Computed values

alpha-Al2O3 (R-3c, rhombohedral), Co_i, defect conc. 1E20/cm3, q = +1, 2 unpaired e⁻, directional avg., excl. free-carrier scattering / PBEsol (partly with r2SCAN force constants) + T-matrix and Boltzmann transport (remark: the same calculation in r2SCAN missed its lab check on dopants that give free carriers; the defect's scattering is probably a little low; leaves out scattering by the defect's spin or reorientation) / phonon thermal conductivity at room temperature with mean free paths limited to 20 nm by boundary scattering: 10.4 W/m-K / phonon thermal conductivity at room temperature with mean free paths limited to 100 nm by boundary scattering: 16.1 W/m-K / phonon thermal conductivity at room temperature with mean free paths limited to 1000 nm by boundary scattering: 23.4 W/m-K
GaN (10-10) surface, otherwise clean, reaction N2H4(g) + Cl* → N2H3* + HCl(g) (exchange with a surface group; the molecule's H atom bonds to the surface group's Cl atom, and the rest of the molecule stays on the surface) at a surface Ga atom, H on an adjacent N, 1.32 nm² surface cell / r2SCAN+rVV10 / ΔZPE_ads before reaction: 0.08 eV / ZPE contribution to the overall reaction energy, with reactants and products both at infinite separation: -0.09 eV
hexagonal BN, O_N-N_B, at the measured lattice, charge +1, atom: B with 1 O at 1.38 Å and 2 N at 1.43 to 1.46 Å, 1.4 Å from the defect / r2SCAN / ground-state q_Bader(B): 2.27 e / Δq_Bader(B) relative to the pristine bulk: 0.05 e
regular Si-Si bond near the SiO2/relaxed Si0.75Ge0.25(001) interface, 0.7 Å deep in Si0.75Ge0.25 from interface 2, site coordinated by 1 O and 3 Si / HISS (remark: one site in one model; shallow levels aren't counted) / equilibrium defect charge state across the full band gap of Si0.75Ge0.25: 0.00 e